{"compound": "AlH(CH3) adsorbed on Al-terminated θ-CuAl2(001) precovered with 3.8 (Cp) per nm²", "system": "1.83 nm² cell", "method": "rev-vdW-DF2", "remark": "the surface itself rearranges; an adsorbed state may be short-lived; the search may have missed a lower arrangement of the layer", "shortest bond from adsorbate Al to surface Cu [Å]": 2.76, "shortest bond from adsorbate Al to surface Al [Å]": 2.83, "shortest bond from adsorbate H to surface Al [Å]": 1.70, "Al-C bond length within the adsorbate [Å]": 2.00, "C-H bond length within the adsorbate [Å]": 1.10, "Al-H bond length within the adsorbate [Å]": 1.79}
{"compound": "Mg on Ga's site with added H near the interface of Al2O3 on GaN(0001)", "system": "0.6 Å into the GaN from interface 1, the Ga face, (0001), of GaN against Al2O3", "method": "HISS", "remark": "one site in one model; not checked against measurements", "binding energy (positive if bound) relative to a free H atom (charge 0 before and after) [eV]": 4.59, "binding energy (positive if bound) relative to a free H atom (Fermi level at the VBM of GaN) [eV]": 3.85, "binding energy (positive if bound) relative to a free H atom (Fermi level at mid-gap of GaN) [eV]": 2.92, "binding energy (positive if bound) relative to a free H atom (Fermi level at the CBM of GaN) [eV]": 0.89}
{"compound": "interstitial hydrogen near the interface of amorphous SiO2 on (010) β-Ga2O3", "system": "3.4 Å into the amorphous SiO2 from interface 1, bonded to 1 O at charge +1, bonded to 1 Si at charge -1", "method": "HSE06", "remark": "one site in one model; one charge is only metastable; its depth differs with its charge; this method missed its lab check; includes rebonding", "mass-weighted displacement ΔQ between the charge states (+1/-1) [amu^½ Å]": 9.9}
{"compound": "SiO2 on polar 4H-SiC surfaces", "system": "Si atom (bonded to 3 O at 1.61 to 1.65 Å and 1 Si at 2.41 Å; 1.3 Å from the defect's centre; 3.6 Å into the amorphous SiO2 from the interface at the Si face (0001) of 4H-SiC) at an O vacancy (charge 0; 2.7 Å into the amorphous SiO2 from the interface at the Si face (0001) of 4H-SiC) in a stack", "method": "PBEsol ΔSCF on HSE06 geometries", "remark": "atoms' shifts narrowly missed their lab check; one small model of the interface; the frozen core made Si's shifts 12% too large in test molecules", "core-level Si 2p binding-energy shift (relative to the same atom without the defect) [eV]": -0.57, "initial-state part of the Si 2p shift (relative to the same atom without the defect) [eV]": -0.11, "final-state (screening) part of the Si 2p shift (relative to the same atom without the defect) [eV]": -0.46}
{"compound": "amorphous indium gallium zinc oxide with an atomic ratio of In:Ga:Zn = 3:2:1", "system": "Zn atom (bonded to 3 O; to 4 O without the defect; 2.63 Å from the defect) at an O vacancy (charge +2; the missing O was bonded to 1 Ga and 3 Zn; nearest metals Zn at 2.4 Å, Zn at 2.5 Å, Zn at 2.6 Å, Ga at 2.7 Å and In at 3.1 Å)", "method": "HSE06 on r2SCAN geometries", "remark": "such values missed their lab check; a learned potential made the glass", "quadrupole coupling C_Q of ⁶⁷Zn [MHz]": 58.5}
{"compound": "adsorbed CH3CCH3 on Al-terminated NiAl(100)", "method": "optB88-vdW//rev-vdW-DF2", "remark": "the same calculation in rev-vdW-DF2 missed its lab check", "formation energy (against CH4(g) and H2(g)) [eV]": 1.47}
{"compound": "bare Cu(111)", "system": "C atom (bonded to 3 H and O; one of 4 alike) of intact adsorbed Ge(OMe)4, coverage 1.14 per nm²", "method": "r2SCAN ΔSCF on r2SCAN+rVV10 geometries", "remark": "not checked against measurements; at best metastable, as a reacted form is lower", "initial-state part of the C 1s shift (relative to C bonded to 3 H and O in gaseous Ge(OMe)4, after adding the adsorbate-free surface's work function) [eV]": 0.38}
{"compound": "Nb2N", "space_group": "P-31m", "system": "Pt_{Nb}", "method": "PBEsol on r2SCAN geometries", "remark": "not checked against measurements", "solution energy (against bulk Pt and bulk Nb) [eV]": 2.52}